Q: What does r2SCAN+rVV10 give for Pca2₁ ZrO2 with Ge on 3.12% and Ce on 3.12% of the cation sites (stress-free, Zr30GeCeO64 SQS supercell, one configuration)?
A: The mean Born effective charge of Ge is 4.46 e, the mean Born effective charge of Zr is 5.38 e, the mean Born effective charge of Ce is 5.52 e and the mean Born effective charge of O is -2.68 e.